Calculated properties

- CuTaO3 (space group R-3): DFT-PBEsol me* 1.98 m_0
- CsKSb2O4 (space group C2): DFT (r2SCAN) me* 0.84 m_0
- K4PdPtS4 (space group Cm): DFT-PBEsol (remark: doubtful) me* 0.85 m_0
- Ba3Hf2PbO9 (space group P-3m1): DFT-PBEsol me* 0.55 m_0
- Cd4SnSiO8 (space group I-4): PBEsol+D3(BJ) me* 0.23 m_0
- SrSeS (space group Cmcm): GLLB-SC me* 0.54 m_0
- CdMg4S2Se3 (space group R3m): DFT (r2SCAN) me* 0.24 m_0
- Sr2ZrTiO6 (space group C2/m): DFT (r2SCAN) (remark: doubtful) me* 0.76 m_0
- Sr3BSbO3 (space group P63/mmc): DFT-PBEsol me* 0.82 m_0
- CsNaLi2Sn2S4 (space group Cm): DFT-PBEsol me* 0.45 m_0
- SrMgTe2 (space group R-3m): hybrid DFT (HSE06) me* 0.33 m_0
- B2NP (space group P-4m2): vdW-DF3-opt2 me* 0.33 m_0